- MgRhF6 (R-3): HISS largest spin moment on one atom 0.716 μB
- Y3Sc3CuSi2 (P-62m): r²SCAN density of states within about 0.2 eV of the Fermi level 1.356 states/eV per atom
- Sc3Se2P2 (C2/m): r²SCAN+D3(BJ) formation energy -1.6 eV/atom
- Cs2AuAs (Cmcm): rSCAN formation energy -0.6 eV/atom
- Hf2TiAu9 (P-3m1): GGA-PBEsol density of states within about 0.4 eV of the Fermi level 1.052 states/eV per atom, spin polarisation near the Fermi level 15.93 %, largest spin moment on one atom 1.205 μB, energy of mixing from TiAu3 and HfAu3 in the Pm-3m structure -2.712 meV/atom
- Ag4Si (I-42m): GGA-PBEsol theoretical band gap 0.0 eV
- θ-TaN (P-6m2), +0.75% biaxial strain in the (10-10) plane: r²SCAN (remark: without LO-TO splitting) highest zone-center phonon frequency 530 cm-1
- YGaO3 (R3c): mBJ mean electron effective mass 0.55 m_e